| crystal | symmetry | case | method | remark | ΔEf [eV atom⁻¹] | observed |
|---|---|---|---|---|---|---|
| Au3In | Pmmn | - | GGA-PBE | doubtful: it includes the strain energy of another functional's geometry | -0.10 | - |
| K3P | P6_3/mmc, hexagonal | - | GGA-PBEsol | doubtful: it includes the strain energy of another functional's geometry | -0.22 | - |
| Ge2BiSbTe2Se3 | Cm | - | r²SCAN | doubtful: it includes the strain energy of another functional's geometry | -0.16 | - |
| PbO-type FeTe | - | ultrathin sheet, 1 ML | rev-vdW-DF2 | - | 0.05 | - |
| W4CrMoN6 | P1, triclinic | - | PET-OMat-S (machine-learned potential) | - | -0.33 | - |
| TaTi3Si4 | Pmmm | - | PET-OMAD-S (machine-learned potential) | - | -0.54 | - |
| CsKS | F-43m, cubic | - | PET-OMAD-S (machine-learned potential) | - | -1.05 | - |
| CaTiO3 | R-3, rhombohedral | - | r2SCAN+rVV10 | - | -3.47 | CaTiO3 (Pnma): formation enthalpy = -1658.5 kJ/mol (298 K) |
| rock-salt LaTe | Fm-3m, cubic | - | revPBE+D3(BJ) | - | -1.62 | formation enthalpy = -279.2 kJ/mol, or -1.447 eV/atom (298 K, Knudsen effusion mass spectrometry) |
| TiNiSi4 | R-3m, rhombohedral | - | GGA-PBE | doubtful: it includes the strain energy of another functional's geometry | -0.32 | - |
| NaNbO3 | R3c, rhombohedral | - | GGA-PBE | doubtful: it includes the strain energy of another functional's geometry | -2.51 | NaNbO3 (orthorhombic, Pbcm): formation enthalpy = -1287 kJ/mol (298 K) |
| tetragonal WSi2 | I4/mmm, tetragonal | - | PW91 | doubtful: it includes the strain energy of another functional's geometry | -0.29 | formation enthalpy = -94.1 kJ/mol, or -0.325 eV/atom (298 K) |
| Tl3AsSe3 | R3m, rhombohedral | - | PET-OMat-S (machine-learned potential) | - | -0.32 | - |
| CsRbO2 | Pmmn, orthorhombic | - | MACE-MPA-0 (machine-learned potential) | - | -1.13 | - |
| HfNbS4 | P2/m | sheet, 1 layer | PET-OMAD-S (machine-learned potential) | doubtful: it includes the strain energy of another functional's geometry | -1.29 | - |
| InGa3O6 | R3, rhombohedral | - | RPBE+D3 | doubtful: it includes the strain energy of another functional's geometry | -1.67 | - |
| K3NaTeSO8 | P3m1 | - | r²SCAN | doubtful: it includes the strain energy of another functional's geometry | -1.80 | - |
| Ta2WPtSi2Ge2 | Pm | - | GGA-PBE | - | -0.06 | - |
| HfZrN2 | C2/m, monoclinic | - | GGA-PBEsol | doubtful: it includes the strain energy of another functional's geometry | -2.17 | - |
| Ti2CN | P-3m1, trigonal | - | PET-OMat-S (machine-learned potential) | - | -1.16 | - |
| GaSn | P6_3/mmc, hexagonal | - | DFT-LDA | doubtful: it includes the strain energy of another functional's geometry | 0.07 | - |
| Sn2Sb2Se5 | Cm, monoclinic | - | PET-MAD-S 1.6 (machine-learned potential) | - | -0.31 | Sn2Sb2Se5 (phase not stated): formation enthalpy = -0.3899 eV/atom (298 K, EMF) |
| CSi2 | Imma, orthorhombic | - | GGA-PBE | doubtful: it includes the strain energy of another functional's geometry | 0.44 | - |
| Hf2Sn2Se3S5 | Cm | - | MACE-MPA-0+D3(BJ) (machine-learned potential) | - | -1.04 | - |